Computed values

Q: What does HSE06 give for Cs₂YbCl₄ (I4/mmm, No. 139)?
A: The theoretical VBM–CBM gap is 2.8 eV.

Q: What does GGA-PBEsol give for Ni₂RhAl₃ (P4/mmm, No. 123)?
A: The theoretical VBM–CBM gap is 0.0 eV.

Task: estimate the r2SCAN+rVV10 result for K₂FeScO₄ (I4̄, No. 82).
Answer: theoretical VBM–CBM gap 2.5 eV

Task: estimate the HSE06 result for TaSbO₃ (C2/m, No. 12).
Answer: theoretical VBM–CBM gap 1.5 eV

Task: estimate the GGA-PBE result for spinel CdAl₂O₄ (Fd3̄m, No. 227).
Answer: theoretical VBM–CBM gap 2.7 eV

Q: What does r²SCAN give for SrRh2H7 (Fd-3m)?
A: The theoretical VBM–CBM gap is 0.0 eV.

Q: What does HSE06 give for Sr₃S₂I₂ (R3̄m, No. 166)?
A: The theoretical VBM–CBM gap is 3.6 eV.

Task: estimate the r2SCAN+rVV10 result for TiTaS (P4/nmm, No. 129).
Answer: theoretical VBM–CBM gap 0.0 eV

Q: What does HSE06 give for ScSbO3 (R-3)?
A: The theoretical VBM–CBM gap is 4.0 eV.

Task: estimate the r2SCAN+U result for CuMnF4 (Pc).
Answer: theoretical VBM–CBM gap 1.3 eV

Q: What does r²SCAN give for cubic SnP?
A: The theoretical VBM–CBM gap is 0.0 eV.

Q: What does r²SCAN give for Re₂CoIr₇ (P4/nmm, No. 129)?
A: The theoretical VBM–CBM gap is 0.0 eV.

Q: What does HSE06 give for CsTlF₃ (Fm3̄m, No. 225)?
A: The theoretical VBM–CBM gap is 3.7 eV.

Task: estimate the r2SCANh result for Ba₃V₄O₁₂ (Cmm2, No. 35).
Answer: theoretical VBM–CBM gap 1.6 eV

Q: What does HSE06 give for Ba₂Lu₂O₅ (Pmma, No. 51)?
A: The theoretical VBM–CBM gap is 3.5 eV.

Q: What does GGA-PBE give for Mg2ScAlO5 (P63mc)?
A: The theoretical VBM–CBM gap is 4.0 eV.